Simulation summary

[HSE] m-HfO2, defect pair of tin substituting for hafnium and fluorine substituting for oxygen, lowest-energy structure taken separately for each charge (remark: its two charges lie on unlike sites or axes; not checked against measurements): E(1+/1−) - E_VBM = 4.14 eV, rate of change with pressure of ET − EV for the (+1/-1) level = 43 meV/GPa, d(EC − ET)/dp, +1/-1 level = -43 meV/GPa